Calculated properties

SrF2(111), reaction Sr(py)* + pyridine(g) → Sr(py)2* (py = pyridine) at a top Sr atom (originally bonded to 7 F), 1.29 nm² cell by rev-vdW-DF2//r2SCAN+rVV10 (remark: not checked against measurements; a state may be metastable; crowded by its periodic images) -> reaction energy of the ligand uptake step -0.23 eV
SiC (F-43m), Ni on Si's site at the C core of the 90° Shockley partial, Burgers vector 1/6⟨112⟩, line along ⟨110⟩, glide plane (111), core structure: glide set, with the double-period reconstruction, one defect per 12.3 Å of line by HSE06 on r2SCAN geometries (remark: the same calculation in r2SCAN missed its lab check in Si) -> binding energy to the dislocation (positive = attractive) at a Fermi level 0.55 eV above the VBM 1.51 eV, binding energy to the dislocation (positive = attractive) at a Fermi level 2.23 eV above the VBM 1.26 eV
β-Si3N4(0001) with 6.0 NH2 and 6.0 NH per nm², after 6.0 exchanges per nm² of NH2 for Cl, one impact of a neutral 50 eV Ar atom, incident along the normal, aimed at a point 0.1 Å from the highest Si atom, on a line that passes 1.00 Å from Cl 1.7 Å above the top and 0.10 Å from Si 0.1 Å below the top, slab at 0 K by r2SCAN molecular dynamics (remark: not checked against measurements; one trajectory, not a mean) -> Ar kinetic energy after reflection 3.05 eV, kinetic energy of reflected argon normalised to its impact energy (E/E_0) 6.1 %, kinetic energy of the Cl ejected from the front 4.56 eV, exit angle of the Cl ejected from the front (from the normal) 45 degrees, exit angle of the scattered Ar from the surface normal 26 °, angular deflection of the scattered argon from its initial direction 154 °
Mo3Si (Pm-3n, no. 223), point defect La_Mo by r2SCAN -> partial charge on lanthanum from Bader analysis 0.64 e, local magnetic moment on La 0 μ_B, V_rel 13.3 Å³, minimum La-Mo distance 2.49 angstrom, minimum La-Si distance 2.86 angstrom
bixbyite In2O3 (Ia-3), Be on In's site, charge 0, spin 1/2, on the In site with 6 O at a mean 2.19 Å, about C1 symmetry, nucleus: O with 4 In at 2.16 to 2.28 Å, 2.62 Å from the atom with the most spin by HSE06 (remark: a lower, rearranged state exists) -> isotropic hyperfine interaction with the oxygen-17 nucleus -15.3 MHz, electron–nuclear dipolar coupling constant T for ¹⁷O (A∥ = A_iso + 2T) -15.8 MHz, ¹⁷O quadrupolar coupling constant C_Q -1.15 MHz, EFG asymmetry (V_xx − V_yy)/V_zz 0.31, integrated spin magnetization in the atom's Voronoi volume 0.088 electrons, spin-up minus spin-down s occupation in the atom's PAW sphere 0.003 electrons
monoclinic HfO2 (P21/c), Ca on Hf's site next to W on Hf's site, charge -1, spin 1/2, about C1 symmetry, nucleus: W with 7 O at 1.90 to 2.22 Å, part of the defect and with the most spin by HSE06 (remark: transition-metal guests' couplings missed their lab check; much of the isotropic part may be the PAW potential's error; the PAW potential made test molecules' isotropic parts too large; the orbital term is left out, and may be large; the isotropic part lacks core polarization; in a test radical the isotropic part was over 25% off the all-electron value) -> tungsten-183 isotropic HFCC -177 MHz
α-cristobalite SiO2(101) with 4.9 single silanols per nm², band of the C-C stretch of CH bonded to two C and Hf (the lower in wavenumber of 2 such; 2 modes per cell) at the reacting site after the step O-Hf(C5H5)2Cl* + H2O → O-Hf(C5H5)2(OH)* + HCl (earlier: HfCp2Cl2 binds at O-H and loses Cl as HCl), 1.6 nm² cell by PBEsol (remark: not checked against measurements; another conformer than in r2SCAN+rVV10; the product may have lower forms; rough, from few k-points) -> IR band intensity per simulation cell (sum over both field directions parallel to the surface) 20 km/mol
otherwise clean germanium (001)-(2×1) surface, reaction C3H7* → H* + C3H6(g) (β-hydride elimination; the group's β H atom goes to a surface Ge atom that is two bonds from its site) at the two atoms of one dimer (Ge-C3H7 and Ge-H), 2.56 nm² surface cell by r2SCAN+rVV10 (remark: not checked against measurements) -> forward activation energy 1.59 eV, backward barrier from the adsorbed products 0.54 eV, overall barrier height, largest energy difference between any state and a later, higher one, counting desorption 1.88 eV
V_O defect in the interface region of a-Al2O3 on a-SiO2, 5.2 Å into the amorphous Al2O3 from interface 1, total charge 0, reaction: among the atoms of the O vacancy + H2, a step that breaks Al-O, Al-H, Al-H, Al-O, Al-H and Al-O and forms Al-O, Al-O, Al-O and Al-H by r2SCAN + harmonic transition-state theory (remark: one path at one site in one model; a more direct path may be much lower; more than one step, with one saddle converged; only H's modes are counted, with one too many at the saddle; no tunnelling; not checked against measurements) -> deuterium kinetic isotope effect (k_H/k_D) on the forward rate constant at 125 °C 1.4, deuterium kinetic isotope effect (k_H/k_D) on the forward rate constant at 400 °C 1.1
HfS2 (P-3m1) with 5.56% Br substitution for S (1.7×10²¹ cm⁻³), bulk layered compound, periodic impurities in the neutral charge state, lattice vectors from r2SCAN+rVV10 before doping, SOC off by TASK on r2SCAN+rVV10 geometries (remark: not checked against measurements) -> free electrons per dopant 1
gas-phase Ti(CH3CH(CH3)O)4 + HCl → Ti(CH3CH(CH3)O)3Cl + CH3CH(CH3)OH by ωB97X-D3(BJ) -> entropy of reaction at 298 K and 1 bar 36.4 J/(mol K), ZPE correction to ΔH_rxn 11.8 kJ mol⁻¹
zinc blende Si0.5Ge0.5, B_Ge-Vac_Si, an ordered alloy, charge 0, C3v symmetry, local vibrational mode: the 3rd highest of 3, 2-fold degenerate, in a phonon gap by r2SCAN (remark: may depend on the cell's size and k-points) -> fraction of the mode's kinetic energy on a nearby Ge atom (3rd largest contribution among 6 such atoms) 0.04, fractional contribution of a nearby germanium atom to the kinetic energy of the mode (4th highest of 6 such contributions) 0.04, fractional contribution of a nearby germanium atom to the kinetic energy of the mode (5th highest of 6 such contributions) 0.03, fractional contribution of a nearby germanium atom to the kinetic energy of the mode (6th highest of 6 such contributions) 0.03
gas-phase dissociative electron attachment e⁻ + HfCl4(NCMe) → HfCl3(NCMe) + Cl⁻, NCMe: acetonitrile by ωB97M-V//ωB97X-D3(BJ) (remark: not checked against measurements) -> thermochemical threshold at 0 K 1.01 eV
H loss from adsorbed SiH4 to give SiH3* and H* on the Ni/Si termination of NiSi(111) after preadsorption of 1.7 CH2CHCH2/nm², surface cell area 1.16 nm² by rev-vdW-DF2 -> d(Si–H) at the transition state for the bond being cleaved 1.67 angstrom, modulus of the imaginary harmonic frequency of the transition structure on a rigid slab 195 cm^-1, Q_ads^TS (Bader, net) -0.17 e, zero-point energy correction to the forward activation energy -0.06 eV
gas-phase reaction Rh(Me-amd)(CO)2 + Br → Rh(CH3NC(CH3)NCH2)(CO)2 + HBr, Me-amd: N,N'-dimethylacetamidinate by PBE0-D3(BJ) on a saddle from the learned potential OrbMol-v2 (remark: not checked against measurements; DFT didn't confirm this saddle) -> electronic energy of the doublet transition state relative to the separated reactants -52.5 kJ mol⁻¹
individual lead adatom on the surface of monolayer 1T-HfS2 by HSE06//r2SCAN+rVV10 (remark: the same calculation in r2SCAN+rVV10 missed its lab check on barriers; the program warned about an electronic state; may depend on the cell and k-mesh) -> ΔE_hop, easy direction 0.323 eV
reaction H2O* + O* → 2 OH* on Si-terminated TaSi2(10-12) precovered with 11.8 O per nm², surface cell area 1.53 nm² by r2SCAN+rVV10//rev-vdW-DF2 (remark: not checked against measurements; the surface itself rearranges; the layer rearranges into a lower form than its reference; the layer has a lower arrangement that the search missed) -> ΔE_rxn (species adsorbed separately) -1.59 eV
polar orthorhombic (Pca21) Hf0.5Zr0.5O2 with Er on 6.25% of the cation sites and compensating vacancies on 1.56% of the O sites, (001) film at -2% biaxial strain, one quasi-random Hf15Zr15Er2O63 cell, uniform polarization reversal through the tetragonal structure by r2SCAN+rVV10 -> mean anion displacement relative to the cations 0.559 angstrom, path-averaged dynamical charge of the anion -2.03 e
silicon dangling bond with C_2O back-bonds near the interface of a SiO2 layer on 3C-SiC(001), 0.7 Å into the 3C-SiC from interface 1, Fermi level at the VBM of 3C-SiC, against H2 molecules by HSE06 (remark: one site in one model; not checked against measurements) -> defect formation energy from the H-passivated site, charge state +1 0.06 eV, defect formation energy from the H-passivated site, charge state 0 1.51 eV, defect formation energy from the H-passivated site, charge state -1 4.40 eV
clean Ru(0001), ordered monolayer of the phosphonic acid C7H9O3P (R-PO(OH)2 → RPO3H* + ½ H2, R = benzyl), areal density 4.54 nm⁻², 2-molecule supercell by rev-vdW-DF2 (remark: this kind of calculation missed its lab check) -> molecular layer thickness, taken as the vertical distance from the uncoated surface's top atom to the layer's top atom, H not counted 7.5 angstrom
Mo (Im-3m, no. 229), Pd impurity on the (110) surface, stepped (5 4 -1) surface without reconstruction, 11.5 Å terraces, steps parallel to [1-11], one first-layer Mo at the bottom of the step replaced by Pd every 8.1 Å along the step by PBEsol -> vertical distance above the unrelaxed step edge -1.96 angstrom, lateral distance from the unrelaxed step edge (positive towards the lower terrace) 1.51 angstrom, minimum Pd-Mo distance 2.66 angstrom
the first transition state in the aqueous cleavage of the Si-O bond of Si(OH)3-OSO2OH (a cluster model of SiO2 in sulfuric acid) by H3PO4 with H3O⁺, 3 further explicit waters, etchant at 1 mol/L, its parts already together, associative path; at this point: Si-O forms and H transfer by ωB97M-V/SMD//B3LYP-D4 -> Si(central)–O(leaving) Wiberg index 0.64, central Si atomic charge (IAO) 1.92 e, IAO-derived partial atomic charge on the O being displaced -0.95 e, Wiberg bond order (WBO) of the forming silicon–oxygen bond 0.20
wurtzite AlN (P63mc), Sr on Al's site, charge +2, spin 3/2, about Cs symmetry, nucleus: N with 3 Al at 1.90 to 1.94 Å and 1 Sr at 2.30 Å, with the most spin, mean of 3 alike by HSE06 (remark: the ground state is unsure) -> ¹⁴N isotropic hyperfine coupling constant 8.04 MHz, axial part b of the ¹⁴N hyperfine interaction (A∥ = a_iso + 2b) 11.9 MHz, ¹⁴N quadrupole coupling constant e²qQ/h 5.05 MHz, EFG asymmetry (V_xx − V_yy)/V_zz 0.02, integrated spin magnetization in the atom's Voronoi volume 0.751 electrons, spin-up minus spin-down s occupation in the atom's PAW sphere 0.018 electrons
rearranged form of bare C54-TiSi2(001), after adsorbing 11.5 Br per nm², removal of one surface atom as TiBr4(g), 1.57 nm² cell by r2SCAN+rVV10 (remark: not checked against measurements; a rebuilt layer, which a real surface needn't reach; an upper bound) -> removal energy of the most easily removed site found, with surface species providing any ligands 0.46 eV
zinc-blende AlAs (F-43m), Te on As's site next to a vacancy of As, charge 0 by r2SCAN (remark: leaves out electrons in basins with no nucleus) -> As Bader charge (one atom, 6.1 Å from the defect center) -1.98 e
HCOOH* → HCO* + OH* on CO/Ir(111) (CO precoverage = 3.9 nm⁻²), surface cell area 1.03 nm² by optB88-vdW//rev-vdW-DF2 (remark: the same calculation in rev-vdW-DF2 missed its lab check on clean surfaces' barriers) -> activation energy from the adsorbed reactant 0.49 eV, transition-state energy relative to the separately adsorbed products 0.16 eV, E_TS(covered) − E_TS(clean), both relative to the gas phase 0.15 eV
a-InGaZnO (In:Ga:Zn = 1:4:1), Zn atom (neighbours O at 1.92, 1.96 and 2.05 Å; H at 1.83 Å; nearest metal Ga at 2.61 Å; 1.83 Å from the defect) at an O vacancy holding one H (charge -1; as H on metal; the missing O was bonded to 1 In, 1 Ga and 2 Zn; nearest metals Zn at 1.9 Å, Zn at 2.0 Å, Ga at 2.2 Å, In at 2.2 Å and Ga at 3.4 Å) by r2SCAN ΔSCF (remark: not checked against measurements; a learned potential made the glass; metals trap two of the electrons, and in HSE06 such forms are almost never as stable as charge +1; includes a lasting rearrangement of the glass; without the cell's charged background, about 0.2 eV higher per unit of positive charge) -> Zn 2p core-level binding energy shift relative to the Zn average in the defect-free film 0.28 eV
O diffusion along the coincidence interface of Rh(111) with TiN(001), matched at 16:11 surface cells, rotated by 4.3°, TiN strained by 2.4% and -0.8% by PBEsol (remark: the same calculation in r2SCAN missed its lab check; an idealized interface) -> segregation energy relative to the most stable site in bulk Rh (negative = favourable) -2.09 eV
GaN, B_Ga-N_i, charge +1, Cs symmetry, local vibrational mode: the 2nd highest of 8 by RPBE at r2SCAN's lattice -> harmonic vibrational frequency 805 cm^-1
the reaction RuCl4* → RuCl3* + Cl* on Ru/Si-terminated CsCl-type RuSi(110) precovered with 4.1 I per nm², 0.97 nm² cell by harmonic transition-state theory on r2SCAN+rVV10//rev-vdW-DF2 (remark: the same calculation in rev-vdW-DF2 missed its lab check on clean surfaces' barriers; the layer rearranges into a higher form than its reference, and a lower one may exist; an adsorbed state may be short-lived; the saddle has no imaginary mode on a rigid slab; may be too fast, as any rise to the separated fragments isn't counted; may be bound too weakly, as this method favours another spin) -> log10 k_f(200 °C) in s⁻¹ 6.2, log10 k_f(300 °C) in s⁻¹ 7.3, log10 k_f(400 °C) in s⁻¹ 8.0
HfZrO4 (Pc), F on O's site, polar orthorhombic phase, Hf and Zr in alternate (001) planes, charge -1, at a 3-fold site of O, C1 symmetry, atom: the defect's F, with 2 Zr, 1 Hf and 4 O as neighbours by HSE06 at r2SCAN's lattice -> Einstein frequency along the stiffest axis (all other atoms fixed) 426 cm^-1
CH3 adsorbed on Rh(111) precovered with 11.9 O per nm², 1.01 nm² cell by r2SCAN+rVV10//rev-vdW-DF2 (remark: the same calculation in rev-vdW-DF2 missed its lab check on clean surfaces; the slab's lower magnetic state isn't used) -> adsorption energy, with more negative values meaning stronger binding -1.85 eV, ΔE_ads relative to the clean surface (positive = weaker adsorption) 0.28 eV